* TiZnNa$_{2}$O$_{4}$ [#1]: r2SCAN meta-GGA net magnetic moment 0.00 μB per atom
* Ir$_{2}$CrScB$_{2}$ [#65]: r2SCAN meta-GGA net magnetic moment 0.00 μB per atom
* Ti2PTe2 [P-3m1]: rev-vdW-DF2 net magnetic moment 0.00 μB per atom
* LiGaGe [F-43m]: DFT (PBE) net magnetic moment 0.00 μB per atom
* Na2AgSb [F-43m]: r2SCAN meta-GGA net magnetic moment 0.00 μB per atom
* Sn$_{4}$Rb$_{2}$O$_{7}$ [#147]: r2SCAN meta-GGA net magnetic moment 0.00 μB per atom
* Cs3Sc2Cl9 [R3m]: r2SCAN+rVV10 net magnetic moment 0.00 μB per atom
* CrTiH$_{4}$ [#123]: r2SCAN meta-GGA net magnetic moment 0.44 μB per atom
* Zn$_{5}$Mg$_{2}$Te$_{7}$ [#119]: r2SCAN meta-GGA net magnetic moment 0.00 μB per atom
* FeNaF$_{4}$ [#2]: DFT (PBE) net magnetic moment 0.28 μB per atom
* Tl$_{3}$Ho$_{5}$ [#193]: DFT (PBEsol) (remark: 4f moments left out) net magnetic moment 0.00 μB per atom
* Ag$_{2}$TlSiTe$_{4}$ [#121]: r2SCAN meta-GGA net magnetic moment 0.00 μB per atom
* NaMoSi2O6 [I4/m]: r2SCAN meta-GGA net magnetic moment 0.00 μB per atom
* TiTl$_{4}$S$_{4}$ [#9]: DFT (PBE) net magnetic moment 0.00 μB per atom
* TlFr$_{4}$IBr$_{4}$ [#99]: r2SCAN+rVV10 net magnetic moment 0.00 μB per atom
* Fe$_{4}$ZnS$_{5}$ [#85]: r2SCAN meta-GGA net magnetic moment 0.00 μB per atom